Formula & System & Theory & Remark & Result \\
\hline
the Σ97 (5 5 12)[1-10] symmetric tilt grain boundary in bcc Mo & - & RPBE & not checked against measurements & work of separation 4.17 J/m² \\
the fcc Ir(111) / 3.5 N atoms per nm² / fcc Ir(111) junction & listed from the bottom up, close-packed rows parallel, the two leads aligned & DFT-r2SCAN & this method missed its lab check; an idealized interface & work of separation (at the weakest cut) 3.47 J/m² \\
Σ31 (651)[-111] symmetric tilt grain boundary in fcc Al & - & DFT-r2SCAN & not checked against measurements & work of separation 1.69 J/m² \\
the Σ33 (441)[1-10] symmetric tilt grain boundary in bcc W & - & RPBE & not checked against measurements & work of separation 4.30 J/m² \\
Σ21[-111](541) symmetrical tilt grain boundary in face-centered cubic rhodium & - & DFT-r2SCAN & not checked against measurements; a lower structure may exist & work of separation 3.83 J/m² \\
fcc Cu Σ29(730)/[001] symmetric tilt boundary & - & DFT-PBEsol & not checked against measurements & work of separation 2.93 J/m² \\